Compound & Symmetry & Case & Functional & Remark & Result \\
\hline
Rb$_2$GeSi$_3$O$_9$ & #176 & temperature: 600 K & r²SCAN & - & phonon frequency at which cumulative κ$_{lat}$ reaches 50% of the total 66 cm^-1; phonon frequency at which cumulative κ$_{lat}$ reaches 90% of the total 368 cm^-1 \\
SnMgCa & #62 & electrons in the conduction band & r²SCAN + SOC & The undoped crystal's own electrons and holes change the coefficient by 10 μV/K or more up to 10²⁰ per cm³ at 300 K, up to 10²⁰ at 600 K and up to 10²⁰ at 900 K, and the second set's often at heavier doping and lower temperature too. Those values hang on the overlap, and on giving electrons and holes the same relaxation time. r2SCAN can close a real gap. HSE06 gives these bands no gap & maximum PF/τ at 600 K with a Seebeck coefficient of at least 100 μV/K in magnitude 35 ×10¹⁰ W/(m K² s) \\